Simulation summary

## Ti₅TaCo₄ (P4/mmm, tetragonal)
r²SCAN results
net magnetic moment: 0.35 μB/atom

## CoNi₃Au₂Cu₂N₂ (Fmmm, orthorhombic)
PBEsol results
net magnetic moment: 0.14 μB/atom

## FeCoNi(110) surface (P4/mmm, tetragonal), 3.5 Å slab
r²SCAN results
net magnetic moment: 1.94 μB/atom

## MnCu₃Al₄(110) surface (P4/mmm, tetragonal), 6.2 Å slab
r²SCAN results
net magnetic moment: 0.42 μB/atom

## CaRuO3 (R-3c)
r²SCAN results
remark: doubtful
net magnetic moment: 0.40 μB/atom

## Zr₃TiVAg (I4/mmm, tetragonal)
LDA results
net magnetic moment: 0.00 μB/atom

## NaGdSe₂ (R3̄m, rhombohedral)
PBEsol+D3(BJ)+U+SOC results
net magnetic moment: 1.74 μB/atom

## MoRu₃Ni₂(010) surface (Amm2, orthorhombic), 4.0 Å slab
PBEsol results
net magnetic moment: 0.15 μB/atom

## WTi₂S₆ (P3̄1m, trigonal)
PBEsol+SOC results
net magnetic moment: 0.13 μB/atom

## manganese fluorotitanate(001) surface (Fm3̄m, cubic), 15.8 Å slab
r2SCAN+rVV10 results
net magnetic moment: 0.62 μB/atom

## CrPd₂Au₆(001) surface (C2/m, monoclinic), 12.1 Å slab
r²SCAN results
remark: not the ground state
net magnetic moment: 0.45 μB/atom

## CrPd₄ (I4/m, tetragonal)
PBEsol results
remark: not the ground state
net magnetic moment: 0.61 μB/atom

## Mg₄CeNdSi₄ (I4/mmm, tetragonal)
HSE06 results
net magnetic moment: 0.41 μB/atom

## DyAgTe₂(001) surface (P4̄2₁m, tetragonal), 4.7 Å slab
LDA+U results
net magnetic moment: 1.25 μB/atom

## zircon-type thulium orthovanadate
r²SCAN results
net magnetic moment: 0.33 μB/atom

## CsK₂Cr₃Te₆ (C2/m, monoclinic)
PBEsol results
net magnetic moment: 0.75 μB/atom

## MgMnGe, thin film exposing the (100) face, about 8 Å thick, with gallium in place of the outermost magnesium
LDA results
net magnetic moment: 0.88 μB/atom

## trimanganese dinitride(0001) surface (R3̄c, rhombohedral), 9.1 Å slab
PBEsol results
net magnetic moment: 0.88 μB/atom

## VSi₂O₆(001) surface (C2/c, monoclinic), 5.0 Å slab
HSE06 results
net magnetic moment: 0.11 μB/atom

## UIr₂Ge₂ (P4/nmm, tetragonal)
LDA results
remark: not the ground state
net magnetic moment: 0.22 μB/atom

## La₂Mn₂CGe₂(010) surface (C2/m, monoclinic), 10.2 Å slab
SOGGA results
remark: doubtful
net magnetic moment: 0.31 μB/atom

## CoCr₂Se₄ (C2/m, monoclinic)
SOGGA results
net magnetic moment: 0.98 μB/atom

## Pt₆Ir₄AlCo (Amm2, orthorhombic)
N12 results
remark: not the ground state
net magnetic moment: 0.21 μB/atom

## Co₂NiCu₂(110) surface (I4mm, tetragonal), 5.2 Å slab
PBEsol results
net magnetic moment: 0.85 μB/atom

## MnCoFe4Pt2Pd2Ni2 (Pm)
HSE06 results
net magnetic moment: 1.80 μB/atom

## FeRuPd2Ni4B4 (Amm2)
BEEF-vdW results
net magnetic moment: 0.21 μB/atom

## Fe₂Te (P3̄m1, trigonal), nanosheet, 2 layers thick
HSE06+D3(BJ) results
net magnetic moment: 1.98 μB/atom

## MgPrGa (P6̄2m, hexagonal)
PBEsol results
net magnetic moment: 0.74 μB/atom

## CoNiCu₃Al₅ (P4mm, tetragonal)
r2SCAN+rVV10 results
net magnetic moment: 0.07 μB/atom

## Pt₆Ni₂Al, thin film exposing the (001) face, ≈8-Å-thick layer, indices in the ordered crystal's lattice basis
PBEsol+SOC results
net magnetic moment: 0.00 μB/atom

## HfCoNiIn (F4̄3m, cubic)
HSEsol results
net magnetic moment: 0.50 μB/atom

## K₂InTiCl₆ (R3̄, rhombohedral)
PBEsol results
net magnetic moment: 0.10 μB/atom